Calculated properties

The point defect W_i in 4H-SiC (space group No. 186) (4H polytype, charge +1, spin 1/2, about C3v symmetry, nucleus: C with 4 Si at 1.88 to 1.89 Å, 5.06 Å from the atom with the most spin, mean of 3 alike) was studied in HSE06 hybrid DFT, where its principal ¹³C hyperfine value (smallest in size) equals 6.75 MHz, its principal ¹³C hyperfine value (middle in size) equals 6.79 MHz, its principal ¹³C hyperfine value (largest in size) equals 8.46 MHz and its core-polarization part of the isotropic ¹³C hyperfine coupling equals -0.33 MHz.